First-principles data

[transition-state theory on r2SCAN+rVV10] bare TiN(100), reaction Ru(tmm)(CO)3 → Ru(tmm)(CO)2* + CO* (Ru(tmm)(CO)3 = tricarbonyl(trimethylenemethane)ruthenium) at a full inhibitor layer of 1-octanethiol (bound by OctSH → C8H17S* + ½ H2; 5.6 per nm²), less one molecule per cell,, 1.78 nm² cell, gas at 10 Pa (remark: not checked against measurements; a higher saddle may lie on the way; from a constrained structure, not a true saddle; the reference layer relaxed to a lower form; with estimated vibrations): log10 of the reverse rate constant in s⁻¹ (250 °C) = 6.9